Calculated properties

According to HSE06, CaBeF$_4$ (calcium fluoroberyllate) in I4$_1$/a, No. 88 (temperature: 100) has a lattice thermal conductivity along the c axis at 100 K (BTE, HSE06) of 10.83 W/(m·K).